{"compound": "LaTaO4", "space_group": "I41/a", "system": "+2.4% biaxial strain in the (001) plane", "method": "HSE", "theoretical Eg (direct) [eV]": 6.399, "E_strain [meV per atom]": 12.04, "mean in-plane normal stress in the tension-positive convention [GPa]": 5.405}